Calculated properties

Within PBEsol, the point defect Mn_Fe in NiCo3Fe (R3m) (1 out of 7) (remark: doubtful) is found to have a lattice constant a of 2.455 Å, a lattice constant c of 30.17 Å, a mean distance from the doped site to its 12 nearest neighbours of 2.461 Å and a change in volume per atom of -0.425 %.
Within PBEsol, Hg substituting for Ga (next to 1 As and 3 P) in Ga3P2As (P63mc) (1 in 24) is found to have a substitution energy of 1.58 eV.